First-principles data

When lithium vanadium fluoride (LiVF<sub>6</sub>) (space group C2/m, #12) (-1.2% strain applied along the [001] axis) is calculated with PET-OMAD-S (machine-learned potential), the strain energy is 0.160 meV atom⁻¹ and the uniaxial normal stress (compression negative) is -0.347 GPa.